Simulation summary

According to r²SCAN, Ti2Sn (P6_3/mmc, No. 194) (remark: without LO-TO splitting) has a maximum zone-center phonon frequency (no LO-TO splitting) of 286 cm⁻¹.

According to HISS, Mg2HgZnS4 (P3m1, No. 156) has a theoretical lowest direct band-gap energy E_dir of 2.612 eV and a harmonic mean of the directional hole effective masses of 0.508 mₑ.